{"compound": "Zn4Cd6SeSTe8", "space_group": "P1", "system": "ε_biax = -1% in the (001) plane", "method": "DFT (r2SCAN)", "hole mass (harmonic mean over directions) [m_e]": 0.233, "energy relative to the unstrained cell [meV/atom]": 1.413, "mean in-plane stress, positive in tension [GPa]": -0.655}
{"compound": "Ca2SrUO6", "space_group": "R-3", "method": "DFT (r2SCAN)", "remark": "doubtful", "hole mass (harmonic mean over directions) [m_e]": 2.303}
{"compound": "Cd2Zn2Se3Te", "space_group": "C2", "system": "+1% biaxial strain in the (001) plane", "method": "DFT (PBEsol)", "hole mass (harmonic mean over directions) [m_e]": 0.153, "energy relative to the unstrained cell [meV/atom]": 1.025, "mean in-plane stress, positive in tension [GPa]": 0.721}
{"compound": "AgC2N3 (silver dicyanamide)", "space_group": "Cmcm", "system": "under uniaxial strain of +2% in the [001] direction, other dimensions fixed", "method": "LAK", "remark": "doubtful", "hole mass (harmonic mean over directions) [m_e]": 1.180}
{"compound": "Cd5PbS3Se3", "space_group": "P3m1", "system": "at the lattice parameters of Cd5HgS3Se3", "method": "r²SCAN+D3(BJ)", "hole mass (harmonic mean over directions) [m_e]": 1.788}
{"compound": "FeN3O3Br", "space_group": "P6_3mc", "method": "MGGAC", "remark": "doubtful", "hole mass (harmonic mean over directions) [m_e]": 5.005}
{"compound": "C2As2F12N2Te4", "space_group": "P21/c", "method": "rVV10", "remark": "doubtful", "hole mass (harmonic mean over directions) [m_e]": 3.240}
{"compound": "C6H22N2O6P2", "space_group": "P2_1/c", "method": "rVV10", "remark": "doubtful", "hole mass (harmonic mean over directions) [m_e]": 5.916}
{"compound": "PbHfS3", "space_group": "R3c", "system": "biaxially strained by -2.4% in the (0001) plane, cell otherwise fixed", "method": "GLLB-SC", "hole mass (harmonic mean over directions) [m_e]": 0.694}
{"compound": "TaFeSb", "space_group": "P63mc", "method": "DFT (r2SCAN)", "remark": "doubtful", "hole mass (harmonic mean over directions) [m_e]": 0.300}
{"compound": "C4Br2F6Te", "space_group": "C2/c", "system": "at 1.5 GPa", "method": "rVV10", "hole mass (harmonic mean over directions) [m_e]": 1.908}
{"compound": "Mo3WTe8", "space_group": "Imm2", "system": "-0.8% uniaxial strain along [100]", "method": "rev-vdW-DF2", "remark": "doubtful", "hole mass (harmonic mean over directions) [m_e]": 1.588}
{"compound": "FeGa3 (iron trigallide)", "space_group": "P4_2/mnm", "system": "+1.5% [100] uniaxial strain", "method": "DFT (r2SCAN)", "hole mass (harmonic mean over directions) [m_e]": 1.656, "energy relative to the unstrained cell [meV/atom]": 1.839, "uniaxial stress, positive in tension [GPa]": 2.597}
{"compound": "BaCdSn2O6", "space_group": "R32", "method": "TASK", "remark": "doubtful", "hole mass (harmonic mean over directions) [m_e]": 2.841}
{"compound": "MgCd3SSe3", "space_group": "P3m1", "method": "vdW-DF3-opt1", "hole mass (harmonic mean over directions) [m_e]": 0.259}
{"compound": "palmierite-type Ba3Nb2O8", "system": "biaxially strained by +1% in the (0001) plane, cell otherwise fixed", "method": "DFT (PBEsol)", "hole mass (harmonic mean over directions) [m_e]": 1.685, "energy relative to the unstrained cell [meV/atom]": 1.046, "mean in-plane stress, positive in tension [GPa]": 1.328}